Computed values

When Sc2AgAl (P4/mmm) is calculated with r2SCAN+rVV10, the density is 4.78 g/cm³, the energy above competing phases is 0 meV/atom, the cohesive energy is 4.21 eV/atom and the states at Fermi level is 0.57 per eV per atom.

We ran r²SCAN on Cr2GaC MAX phase (P63/mmc, No. 194) (no spin) and found that its formation energy is -0.02 eV/atom.